At the HSE level, the (V_Si–S_Si) defect complex in 3C-silicon carbide (most stable configuration on the diffusion path) (remark: not checked against measurements) shows a lowest principal elastic dipole moment at charge +1 and EF = Ev (positive sign: defect expands the lattice) of -34.7 eV, an intermediate principal value of the elastic dipole tensor (positive = expansive) for charge state +1, Fermi level at the VBM of -7.3 eV and a P1 in the +1 charge state for EF = Ev (elastic dipole principal values ordered P1 ≥ P2 ≥ P3, positive for dilatation of the crystal) of 1.0 eV.
According to B3LYP-D4/C-PCM, the first intermediate in the aqueous cleavage of the Si-N bond of Si(CH3)(NH2)2-NHSiH3 (a cluster model of SiCN) by HO2⁻ (keeping its O-O bond) (3 further explicit waters, etchant at 1 mol/L, associative path; at this point: adduct) has a length of the Si–N bond to the leaving group of 1.759 angstrom, an internuclear separation R(Si–O) of the new bond of 2.017 angstrom and an angle between the newly bound group and the leaving group at the reaction center of 86 °.
At the PBEsol on HSE06 geometries level, Ge on Zr's site next to interstitial F in monoclinic ZrO2 in P21/c (charge 0, spin 1/2, about C1 symmetry, nucleus: O with 3 Zr at 2.04 to 2.11 Å, 4.58 Å from the atom with the most spin) (remark: a lower, rearranged state exists) shows an isotropic hyperfine parameter a for ¹⁷O of -4.33 MHz, an anisotropic part b of the ¹⁷O hyperfine interaction (A∥ = a_iso + 2b) of -4.81 MHz, an electric quadrupole interaction constant eQV_zz/h of O-17 of -0.64 MHz and a spin density integrated over the atom's Voronoi cell of 0.030 electrons.
At the r2SCAN + T-matrix and Boltzmann transport level, H_i in aluminum antimonide (AlSb) (net charge +1 per defect, number density 1 x 10^20/cm^3, scattering by free charge carriers excluded) (remark: this method missed its lab check on dopants that give free carriers; the defect's scattering is probably a little low; rough, as an atom is too loosely held to be harmonic) shows a kL (T = 300 K, boundary scattering length 20 nm) of 5.11 W/m·K, a kL (T = 300 K, boundary scattering length 100 nm) of 12.3 W/m·K and a kL (T = 300 K, boundary scattering length 1000 nm) of 25.2 W/m·K.
At the rev-vdW-DF2 level, the transition state for diffusion of O into the Cu(100) surface (the most weakly bound atom of an adsorbed layer of 5.1 O atoms/nm² (3 per cell), with the others left on the surface, between its most stable site up to 2.15 Å deep and that 2.15 to 4.3 Å deep) shows a wavenumber ν̃ of the lower of two localised O modes across the path in a static lattice of 405 1/cm and an upper transverse-mode frequency of oxygen in the rigid-lattice approximation of 579 1/cm.
At the HSE level, Cd_In in bixbyite indium oxide (at the In site with 6 O neighbors (average distance 2.19 Å), spin moment 2 μB in the +1 charge state and 1 μB in the 0 charge state) (remark: the same atoms are lower as another defect; the host also self-traps holes; such energies were too low in their lab check) shows a Franck-Condon photoionization energy for hole release from charge +1 of 1.16 eV.
According to PW6B95-D3(BJ)//ωB97X-D3(BJ), the gas-phase ligand-exchange reaction SiCl3CH2CH3 + Zn(C2H5)2 → SiCl2(CH2CH3)2 + Zn(C2H5)Cl (remark: not checked against measurements) has an enthalpy of reaction at 298 K of -86.1 kJ mol⁻¹.
At the r²SCAN level, Be migration by the vacancy mechanism in Ti2CN in I41/amd (an ordered alloy, on Ti's site, paired with a vacancy of Ti) shows a Bader charge on Be at the saddle point of 1.69 e, a m_Be at the TS of 0 μ_B, a defect relaxation volume in the saddle-point configuration of 1.9 Å^3, a shortest Be-N interatomic distance at the saddle point of 1.70 angstrom and a shortest Be-C interatomic distance at the saddle point of 1.86 angstrom.
According to r2SCAN-D4 on a saddle from the learned potential OrbMol-v2, the gas-phase ligand-exchange reaction RhF6 + Al(C2H5)3 → Rh(C2H5)F5 + Al(C2H5)2F (remark: not checked against measurements; DFT didn't confirm this saddle) has a transition-state electronic energy relative to the separated reactants (quartet path) of -206.8 kJ/mol.
At the RPBE ΔSCF on r2SCAN+rVV10 geometries level, a surface Si atom (bonded to 3 Co and 3 Si, and to O of the adsorbate; 0.1 Å below the adsorbate-free surface's top heavy atom) beside intact adsorbed tBuOH on clean Si-Co-Si trilayer-terminated CoSi2(111) (adsorbed at a surface density of 0.91 × 10¹⁴ per cm²) (remark: its lab check passed, but had no case like this) shows a Si 2p3/2 core-level binding energy relative to EF (calibrated against one experimental peak) of 99.72 eV and a XPS chemical shift of Si 2p3/2 from the substrate component of 0.23 eV.
At the LAK on r2SCAN geometries level, an O atom (bonded to 1 In and 2 Ga; 3.35 Å from the defect) at an O vacancy (charge +2; the missing O was bonded to 3 Ga; nearest metals Ga at 2.0 Å, Ga at 2.1 Å, Ga at 2.2 Å, In at 3.2 Å and Ga at 3.7 Å) in amorphous ternary oxide containing indium and gallium in a mole ratio of 1 to 2 (remark: such values missed their lab check; a learned potential made the glass; includes a lasting rearrangement of the glass) shows a ¹⁷O NMR quadrupolar coupling parameter C_Q of 4.30 MHz.
At the r²SCAN level, the (F_N–Ca_Ga) defect complex in gallium nitride (GaN) (charge state +1) shows a mean Bader charge on 3 Ga atoms at 2.6 Å from the defect centre of 1.61 e, an atoms-in-molecules (AIM) charge of one nitrogen atom 2.8 Å from the defect's center of -1.67 e, a mean Bader charge on 2 N atoms at 2.9 Å from the defect centre of -1.67 e, an atoms-in-molecules (AIM) charge of one nitrogen atom 3.0 Å from the defect's center of -1.62 e, a mean Bader charge on 2 N atoms at 3.2 Å from the defect centre of -1.61 e and a mean Bader charge on 2 N atoms at 3.3 Å from the defect centre of -1.60 e.